Calculated properties

β-Pt2Si, Ni dopant on a Pt site (11-fold site), Ni doping level: 5.56%
functional: r²SCAN
lattice constant a: 6.442 Å
lattice constant c: 3.600 Å
mean distance from the doped site to its 11 nearest neighbours: 2.736 Å
change in volume per atom: -0.920 %

BaRuIrAs2 (I-4m2), (100) surface, 6.1 Å film
functional: r2SCAN+SOC
remark: doubtful: it includes the strain energy of another functional's geometry
surface energy: 1.28 J/m2

PbSnSSe (P21/m, No. 11), (010) slab, t_film = 4.2 Å
functional: HSE12s
theoretical smallest direct gap: 2.041 eV

Co5Al (P-62m)
functional: EAM (force field)
shear modulus (Hill average): 52.79 GPa
Young's modulus (Hill average): 142.6 GPa
elastic constant C11: 204.4 GPa
elastic constant C12: 130.2 GPa
elastic constant C13: 116.9 GPa
elastic constant C33: 317.3 GPa

PdNiSn, (010) film, about 9 Å thick (on the ordered crystal's own axes), with Au for the outermost Pd
functional: r²SCAN
work function: 4.64 eV

WMo3N2 (P-4m2), neutral Mo-on-W antisite, 24-atom cell, from the pure elements
functional: HSE
remark: doubtful: it includes the strain energy of another functional's geometry
defect formation energy: -0.38 eV

FeTeO3F (P21/c, No. 14), (001) slab, t_film = 18.5 Å
functional: r2SCAN+rVV10
remark: not the ground state
ionization energy: 5.95 eV

Y2Pd6P3 (P31m), neutral P interstitial, 33-atom cell, from the pure elements
functional: PET-OMAD-S (machine-learned potential)
defect formation energy: -0.52 eV

In2Ga2BAs5 (I-4m2, No. 119)
functional: r2SCAN+D3(BJ)
energy of formation: -0.17 eV/atom

HfNiAl5 (P4/mmm, No. 123), Ti dopant on a Hf site, on 1 of 4 sublattice sites
functional: r²SCAN
substitution energy: 0.08 eV

LiTaO2 (P63/mmc, No. 194)
functional: TASK
mean electron mass: 1.44 m_e

ordered Hf0.25Zr0.75N (P-6m2, No. 187), neutral N monovacancy (next to 6 Zr), 32-atom supercell, referenced to the pure elements
functional: rev-vdW-DF2
remark: doubtful: it includes the strain energy of another functional's geometry
defect formation energy: 3.80 eV

ordered Ba0.5Sr0.5O (P-6m2, No. 187), (11-20) slab, t_film = 9.1 Å
functional: HSE
theoretical smallest direct gap: 1.750 eV

thortveitite-type Co2P2O7, (110) slab, t_film = 15.0 Å
functional: LDA+U
net moment: 0.55 μB/atom

MgHg2Te3 (Cc, No. 9), (010) slab, t_film = 6.9 Å
functional: r2SCAN+D3(BJ)
electron affinity: 3.69 eV

Co5NiGa6, slab model of the (010) surface, t_film ≈ 12 Å, surface ∥ parent {110}_cubic, outermost Co → Fe
functional: mBEEF
remark: doubtful
work function: 4.60 eV